First-principles data

* amorphous Al2O3 with 7.2 F per nm², surface Al atom (bonded to F and 3 O, and to N of the adsorbate; 1.5 Å below the adsorbate-free surface's top heavy atom) beside intact adsorbed SiH3(NiPr2), coverage 0.90 per nm²: r2SCAN+rVV10 (remark: one small patch, and a learned potential made the glass; the surface is metastable, as it has a lower form; a bond of the surface opens) d_Al-F 1.80 Å, d_min(Al–O) 1.83 Å, maximum bond distance r_max(Al–O) 1.96 Å, Al–N bond length to the adsorbate 2.12 Å
* AlN(0001), with three F for every four top Al atoms, surface Al atom (bonded to F and 3 N; 1.7 Å below the adsorbate-free surface's top heavy atom; one of 2 alike) beside intact adsorbed HfCl4, coverage 1.00 per nm²: r2SCAN+rVV10 (remark: the slab has an unscreened polarization field; a bond of the surface opens) d_Al-F 1.65 Å, d_min(Al–N) 1.91 Å, maximum bond distance r_max(Al–N) 1.92 Å